hexagonal GeMnNi, -1.5% strain applied along the [11̄00] axis; DFT-PBE; mean transverse strain: 0.427 %
Na2Zn2CSe in P4mm, +1.5% uniaxial strain along [110]; DFT-PBEsol; mean transverse strain: -0.321 %